First-principles data

## Ru(0001), with a quarter layer of O in hcp hollows (2×2), band of the symmetric C-H stretch of CH3 bonded to Ru (one mode per cell) at the reacting site after the step InMe3 → InMe2* + Me*, 1.0 nm² cell
r2SCAN+rVV10 results
remark: the product may have lower forms
average length of the stretching bonds: 1.100 angstrom
longitudinal Cartesian force constant between the bonded atoms: 28.4 eV/Å²

## gas-phase dissociation VEtCl3 → VCl3 + C2H5
CCSD(T)//ωB97X-D3(BJ) results
remark: not checked against measurements; some of this molecule's thresholds have a large triples correction
BDE(0 K): 1.90 eV

## zinc interstitial in amorphous Na$_{2}$Si$_{2}$O$_{5}$, charge state +1, E$_{F}$ at midgap, averaged over the lowest-energy site of each cell
HSE06 on r2SCAN geometries results
remark: not checked against measurements; a learned potential made the glass
solution energy referenced to the isolated Zn atom: -0.45 eV

## silicon nitride wet-etch step in which water, aided by NH$_{3}$, cleaves the Si-N bond of the model cluster Si(NHSiH$_{3}$)(NH$_{2}$)$_{2}$-NHSiH$_{3}$ in aqueous solution, explicit solvation by 3 further H2O, 1 mol dm⁻³ etchant, by an associative mechanism
PBE0-D3(BJ)/SMD//B3LYP-D4 results
remark: this method missed its lab check; in ωB97M-V/SMD it lies below a neighboring minimum, so is no barrier from that side
G(TS2, 2 H transfers) − G(separated reactants) at 25 °C: 51.4 kJ mol⁻¹
G(TS4) − G(separated reactants) for Si-N cleavage at 25 °C: 33.3 kJ mol⁻¹

## α-cristobalite SiO$_{2}$(101) slab with 4.9 single Si–OH groups per square nanometer of surface, reaction O-H* + Al(OMe)3 → O-Al(OMe)2* + MeOH (first ligand exchange), cell area 1.63 nm²
r2SCAN+rVV10 results
remark: not checked against measurements
initial-state adsorption energy ΔE$_{ads}$ (negative if energetically favourable): -1.97 eV
ΔE from infinitely separated reactants to infinitely separated products: -1.58 eV
E(separated products) − E(separated reactants) at the best site found: -1.75 eV
pre-desorption reaction energy E$_{rxn}$ (vs. separated reactants): -2.75 eV
gaseous product desorption energy: 1.17 eV

## adsorbate-free cubic-phase TaN(100) with structural distortion, Si atom (in ClSi; bonded to Cl, and to 2 N of the surface) of reacted SiCl2 (split into ClSi (on N and Ta) and Cl (on Ta)), areal coverage of 0.65 per square nanometer
r2SCAN+rVV10 results
remark: the thin slab distorts; the surface is metastable, as it has a lower form; includes a rearrangement of the slab; other products may be lower
bond distance R(Si–Cl): 2.26 angstrom
shortest Si–N bond length to the surface: 1.72 angstrom
distance from Si to the farthest surface N atom bonded to it: 1.81 angstrom
height above the topmost non-hydrogen atom of the adsorbate-free surface: 1.2 angstrom

## N_O in amorphous In-Ga oxide (In:Ga = 1:5), site average
HSE06 (relaxed in HSE06) results
remark: a learned potential made the glass; not checked against measurements, and a related check on crystals missed
ΔE$_{rxn}$ of O vacancy filling (½N$_{2}$ reference, charge 0 → -1, E$_{F}$ = E$_{C}$, negative when favored): -0.56 eV

## Cu(vtms) adsorbed on Al/Cu-terminated θ-CuAl2(101), vtms: vinyltrimethylsilane, SiC5H12
rev-vdW-DF2 results
remark: this method missed its lab check
reaction energy to form it from solid copper and gaseous CH$_{4}$, SiH$_{4}$ and H$_{2}$: 2.29 eV